Simulation summary

amorphous oxide of In and Ga in the atomic ratio 1:5, O atom (bonded to 1 In and 3 Ga; 2.55 Å from the defect) at interstitial H (charge -1; as a hydroxyl; nearest metals Ga at 2.3 Å, Ga at 2.4 Å, In at 2.6 Å, Ga at 2.8 Å and Ga at 3.0 Å); LAK on r²SCAN geometries (remark: such values missed their lab check; a learned potential made the glass; metals trap two of the electrons, and in HSE06 such forms are almost never as stable as charge +1); ¹⁷O quadrupole coupling constant (C_Q): -2.56 MHz